Computed values

HCOOH(ad) → HCOO(ad) + H(ad) on Cp/Ru(0001) (Cp precoverage 1.9 × 10¹⁴ cm⁻²) (1.59 nm² surface supercell) was studied in harmonic transition-state theory on rev-vdW-DF2 (remark: this method missed its lab check on clean surfaces' barriers), where its base-10 logarithm of the forward reaction rate constant in s⁻¹ at 200 °C equals 13.0, its base-10 logarithm of the forward reaction rate constant in s⁻¹ at 300 °C equals 13.1, its base-10 logarithm of the forward reaction rate constant in s⁻¹ at 400 °C equals 13.1 and its lg(k_rev/s⁻¹) at 300 °C, site-normalised, unit coverages equals 0.9.
the reaction AlH3(N(CH3)3)* → AlH2(N(CH3)3)* + H* on Ir(111) precovered with 1.9 hfac per nm² (1.61 nm² cell, hfac: hexafluoroacetylacetonate) was studied in harmonic transition-state theory on rev-vdW-DF2 (remark: this method missed its lab check on clean surfaces' barriers; it may split as it lands; may be too fast, as any rise to the separated fragments isn't counted), where its base-10 logarithm of the forward reaction rate constant in s⁻¹ at 200 °C equals 12.1, its base-10 logarithm of the forward reaction rate constant in s⁻¹ at 300 °C equals 12.3 and its base-10 logarithm of the forward reaction rate constant in s⁻¹ at 400 °C equals 12.5.